DFT results

Cu3AsSe4 in P-43m, point defect P_Se, 12.5% P-doped
functional: r2SCAN meta-GGA
electronic density of states near the Fermi level (within about 0.4 eV): 0.449 states/eV per atom

GaPbIO6 in P312
functional: DFT (PBEsol)
hole effective mass (harmonic mean over directions): 0.638 mₑ
Voigt–Reuss–Hill shear modulus: 44.80 GPa
aggregate Young's modulus Y (VRH): 117.3 GPa
elastic constant C11: 210.4 GPa
elastic constant C12: 103.6 GPa

Pb4SnSSe4(11-20) slab in R3m, 4.3-Å-thick slab
functional: DFT (PBEsol)
E_vac − E_VBM: 4.71 eV

L10 MnAl, point defect Ag_Mn, sublattice concentration 1/16
functional: DFT (PBEsol)
electronic density of states near the Fermi level (within about 0.4 eV): 0.593 states/eV per atom
spin polarization near EF: -40.47 %
maximum site-projected spin moment: 2.347 Bohr magnetons

GdTaO4 in P2/c, Mo substituting for Ta, 25% Mo
functional: PBEsol+SOC
remark: doubtful
total spin magnetic moment of the cell: 28.81 Bohr magnetons
maximum site-projected spin moment: 6.755 Bohr magnetons
largest orbital moment magnitude on any atom: 0.047 Bohr magnetons

hafnium germanide (Hf3Ge2) in P4/mbm, point defect Au_Ge, sublattice concentration 1/12
functional: DFT-LDA
remark: doubtful: it includes the strain energy of another functional's geometry
energy of substitution: 1.17 eV

rubidium thallium gold iodide (RbTlAu2I4) in I222, (0 1 0) facet, 4.3-Å-thick slab
functional: PET-MAD-S 1.6 (machine-learned potential)
surface energy per unit area: 0.14 J m-2

ordered Zr3In0.5Al0.5 in Pm-3, point defect Al_In^0, 32-atom cell, μi = μi(pure element)
functional: rMS-RPBEl
remark: doubtful: it includes the strain energy of another functional's geometry
formation energy: 0.12 eV